| crystal | space group | method | remark | mixing energy relative to MgZn$_2$Se$_2$Te and MgCd$_2$Se$_2$Te in the Cmc21 structure [meV/atom] |
|---|---|---|---|---|
| MgZnCdSe$_2$Te | Cmc2$_1$, #36 | PBEsol+D3 | doubtful: it includes the strain energy of another functional's geometry | -4.993 |